DFT results

We ran LAK on r2SCAN geometries on a Zn atom (bonded to 4 O; 3.38 Å from the defect) at interstitial H (charge -1; as a hydroxyl; nearest metals Zn at 2.0 Å, Zn at 2.3 Å, Zn at 2.5 Å, Zn at 2.5 Å and Zn at 2.8 Å) in amorphous indium-zinc oxide (1:5 In:Zn) (remark: such values missed their lab check; a learned potential made the glass; it may ionize in a larger cell; metals trap two of the electrons, and in HSE06 such forms are almost never as stable as charge +1) and found that its ⁶⁷Zn quadrupolar coupling constant C_Q is 24.7 MHz. When a Zn atom (bonded to 3 O; 3.48 Å from the defect) at an O vacancy holding one H (charge +1; as H on metal; the missing O was bonded to 1 In and 3 Zn; nearest metals Zn at 2.0 Å, Zn at 2.1 Å, In at 2.4 Å, Zn at 2.8 Å and Zn at 3.4 Å) in amorphous indium-zinc oxide (1:3 In:Zn) is calculated with DFT-r2SCAN (remark: such values missed their lab check; a learned potential made the glass), the ⁶⁷Zn quadrupolar coupling constant C_Q is 54.2 MHz and the asymmetry parameter η of the electric field gradient tensor is 0.33. When a Zn atom (bonded to 4 O; 2.85 Å from the defect) at interstitial H (charge +1; as a hydroxyl; nearest metals Zn at 2.4 Å, Zn at 2.4 Å, Zn at 2.4 Å, Ga at 2.6 Å and Zn at 2.8 Å) in amorphous gallium-zinc oxide (1:2 Ga:Zn) is calculated with HSE06 on r2SCAN geometries (remark: such values missed their lab check; a learned potential made the glass; includes a lasting rearrangement of the glass), the ⁶⁷Zn quadrupolar coupling constant C_Q is 23.9 MHz. We ran DFT-r2SCAN on a Zn atom (bonded to 4 O; 2.52 Å from the defect) at an O vacancy holding one H (charge -1; as H on metal; the missing O was bonded to 2 Ga and 1 Zn; nearest metals Ga at 1.7 Å, Zn at 1.9 Å, Ga at 2.5 Å, Zn at 3.2 Å and Ga at 3.3 Å) in amorphous In-Ga-Zn oxide (In:Ga:Zn = 1:3:6) (remark: such values missed their lab check; a learned potential made the glass; it may ionize in a larger cell; metals trap two of the electrons, and in HSE06 such forms are almost never as stable as charge +1; the sign means little, as η is near 1) and found that its ⁶⁷Zn quadrupolar coupling constant C_Q is -34.0 MHz and its asymmetry parameter η of the electric field gradient tensor is 1.